Calculated properties

[optB88-vdW] tetragonal AgAuCu₂In₈ in I4/mmm (remark: doubtful: it includes the strain energy of another functional's geometry): energy of mixing from AuCuIn4 and AgCuIn4 in the P4/mmm structure = 1.355 meV/atom